Calculated properties

| Compound | Space group | Theory | Transverse acoustic velocity v_T in polycrystalline form [km/s] | Elastic Debye temperature θ_D [K] |
|---|---|---|---|---|
| Ba2Ru4Ge2AsP | Amm2 | DFT-PBEsol | 2.585 | 314.0 |
| NbRuTaV | Imma | PET-OMAD-S (machine-learned potential) | 2.626 | 353.2 |
| Ca4MgSTe4 | Immm | DFT-PBEsol | 2.550 | 275.8 |
| BeGa2SeTe3 | P1 | DFT-PBEsol | 2.168 | 240.5 |
| Nb5O12TaZr2 | P1 | SevenNet-0 (machine-learned potential) | 2.739 | 375.8 |
| Cd2Mg2SeTe3 | Fmm2 | DFT (r2SCAN) | 1.763 | 184.7 |
| CaF6KY | P-6 | HISS | 3.180 | 446.3 |
| Hf5Mg3Zr | Cm | PET-OMAD-S (machine-learned potential) | 1.890 | 223.9 |